Computed values

Formula, Symmetry, System, Theory, Result
Ba2 Bi1 N4 V1, P4mm, pressure: 8 GPa, DFT (PBEsol), volume 16.3 Å³ per atom
Al2 Co3 Cu1, P3m1, pressure: 3 GPa, v2-sregTM, magnetization M 0.65 Bohr magnetons per atom
B2 O6 Pb1 Sn1, R-3, -, MACE-MPA-0 (machine-learned potential), enthalpy of formation -2.14 eV/atom
C4H16B5NO11, P1, (001) in-plane biaxial strain of +1.5%, HSE06+D3, lattice constant a 9.030 Å; cell length b 9.507 Å; lattice constant c 9.559 Å; calculated density 1.480 g/cm³; ⟨dNN⟩ 1.150 Å; shortest B–X distance (X in the first shell) 1.352 Å